First-principles data

compound & space group & system & functional & CBM depth below vacuum [eV] \\
\hline
Bi₄GeS₇ & P-3m1, #164 & (0001) slab, outermost layer S, subsurface Bi, S and Bi, from the bulk band edges & DFT-HSE06 & 5.2 \\